Compound & Case & Theory & Remark & Initial-state chemical shift of the indium 3d binding energy for one atom 3.5 Å from the centre of the defect, referenced to the perfect lattice [eV] & Initial-state chemical shift of the gallium 2p binding energy for one atom 3.5 Å from the centre of the defect, referenced to the perfect lattice [eV] & Initial-state chemical shift of the indium 3d binding energy for one atom 3.6 Å from the centre of the defect, referenced to the perfect lattice [eV] & In 3d binding-energy shift from the defect-free crystal in the initial-state approximation (average of 2 atoms 4.5 Å from the defect center) [eV] & In 3d binding-energy shift from the defect-free crystal in the initial-state approximation (average of 2 atoms 5.4 Å from the defect center) [eV] & Ga 2p binding-energy shift from the defect-free crystal in the initial-state approximation (average of 2 atoms 5.4 Å from the defect center) [eV] \\
\hline
CuAu-type InGaAs₂ & defect pair of a tin-on-indium substitution and a gallium vacancy, -2 charge state, (001) monolayer superlattice of In and Ga planes approximating the largely random alloy & r2SCAN & such values missed their lab check, which had only other elements; one k-point can split like atoms by about 0.3 eV & -0.44 & -0.49 & -0.47 & -0.54 & -0.55 & -0.64 \\